With r²SCAN+rVV10, we obtain for the reaction O-BBr2* + H2O → O-BBr(OH)* + HBr (co-reactant's ligand exchange; following O-H* + BBr3 → O-BBr2* + HBr; the grafted B is bonded to one O of the surface) on α-cristobalite SiO2(101) with 4.9 single silanols per nm² (1.63 nm² cell) a position of the slab's highest filled level on the vacuum scale following the reaction and release of any volatile product of -7.81 eV, a vacuum-aligned lowest empty level of the slab after reaction and purge of any gaseous product of -1.44 eV and an outward dipole moment change Δμ per cell after the reaction step, relative to the surface before it, excluding any gas-phase product of 0.22 e Å.